We ran DFT (r2SCAN) on the coherent twin boundary on (111) in cubic Pd (space group Fm3̄m, cubic) (remark: rough) and found that its dilatation normal to the fault plane is 0.02 Å.

When the prismatic stacking fault on (11-20) in GaN (space group P63mc) (with a shift of 1/2[1-101]) is calculated with DFT (r2SCAN), the dilatation normal to the fault plane is 0.185 Å.

We ran DFT (r2SCAN) on the intrinsic stacking fault on (111) in cubic GaP (space group F4̄3m, cubic) and found that its dilatation normal to the fault plane is 0.033 Å and its electron potential-energy step across the fault, towards the cation face is -0.009 eV.

We ran DFT (r2SCAN) on the shifted antiphase boundary on (110) in cubic AlP (space group F4̄3m, cubic) (after a lateral shift from the ideal structure) and found that its dilatation normal to the fault plane is 0.273 Å.

We ran DFT (r2SCAN) on the antiphase boundary on (110) in cubic InAs (space group F4̄3m, cubic) (after a lateral shift from the ideal structure, 2% in-plane biaxial compressive strain) and found that its dilatation normal to the fault plane is 0.041 Å.

When the coherent twin boundary on (111) in cubic Ge (space group Fd3̄m, cubic) (p-type, carrier concentration 2×10²⁰ cm⁻³) is calculated with DFT (r2SCAN), the dilatation normal to the fault plane is 0.026 Å.

When the intrinsic stacking fault on (111) in cubic C (space group Fd3̄m, cubic) (electron concentration 2×10²⁰ cm⁻³) is calculated with DFT (r2SCAN), the dilatation normal to the fault plane is 0.057 Å.

We ran DFT (r2SCAN) on the coherent twin boundary on (111) in cubic ZnSe (space group F4̄3m, cubic) (ortho-twin) and found that its dilatation normal to the fault plane is 0.012 Å and its electron potential-energy step across the fault, towards the cation face is 0.006 eV.

We ran DFT (r2SCAN) on the coherent twin boundary on (112) in cubic V (space group Im3̄m, cubic) (after a lateral shift from the ideal structure, 2% in-plane biaxial compressive strain) (remark: rough) and found that its dilatation normal to the fault plane is 0.02 Å.

We ran DFT (r2SCAN) on the antiphase boundary on (110) in cubic RuAl (space group Pm3̄m, cubic) (R = 1/2[11̄1], after in-plane translation from the ideal configuration, out-of-plane strain ε = −3%, incl. work against the corresponding constant stress) (remark: rough) and found that its dilatation normal to the fault plane is 0.15 Å.

We ran DFT (r2SCAN) on the inclusion of four hexagonally stacked layers on (111) in cubic AlN (space group F4̄3m, cubic) (both interfaces combined) and found that its dilatation normal to the fault plane is -0.089 Å and its electron potential-energy step across the fault, towards the cation face is 1.005 eV.

We ran DFT (r2SCAN) on the double Shockley stacking fault (6,2) on (0001) in hexagonal SiC (space group P6₃mc, hexagonal) (4H stacking, Zhdanov indices ordered towards the Si-face side) and found that its dilatation normal to the fault plane is -0.015 Å and its electron potential-energy step across the fault, towards the cation face is -0.258 eV.

We ran DFT (r2SCAN) on the antiphase boundary on (110) in cubic AlAs (space group F4̄3m, cubic) (after a lateral shift from the ideal structure) and found that its dilatation normal to the fault plane is 0.10 Å.

When the midpoint of the slip by 1/6[11-2] on (111) in cubic Ag (space group Fm3̄m, cubic) (using a short periodic cell) is calculated with DFT (r2SCAN) (remark: rough), the dilatation normal to the fault plane is 0.08 Å.

We ran DFT (r2SCAN) on the I3 (T2) stacking fault on (0001) in hexagonal InP (space group P6₃mc, hexagonal) and found that its dilatation normal to the fault plane is -0.018 Å and its electron potential-energy step across the fault, towards the cation face is -0.031 eV.

When the I2 stacking fault on (0001) in ZnO (space group P63mc) (under 3% tensile strain along the plane's normal, counting the work against that constant stress) is calculated with DFT (r2SCAN), the dilatation normal to the fault plane is 0.02 Å and the electron potential-energy step across the fault, towards the cation face is -0.119 eV.